First-principles data

Within optB88-vdW//rev-vdW-DF2, CH3OH* dissociation into CH2OH* + H* on the Mo(110) surface at an acac coverage of 2.3 nm⁻² (1.75 nm² cell, acac: acetylacetonate) (remark: the same calculation in rev-vdW-DF2 missed its lab check on clean surfaces' barriers; the layer has a lower arrangement that the search missed; the barrier may be too high, as the path starts above the reactants' lowest state; any barrier to entering the layer is left out) is found to have an energy of the activated complex relative to the reactant in the gas phase of 0.43 eV.
the reaction Ru(Me-amd)2(CO)2* → Ru(Me-amd)(CO)2* + Me-amd* on Ru(0001) precovered with 5.0 O per nm² (1.59 nm² cell, Me-amd: N,N'-dimethylacetamidinate) was studied in RPBE//rev-vdW-DF2, where its energy of the activated complex relative to the reactant in the gas phase equals 0.76 eV.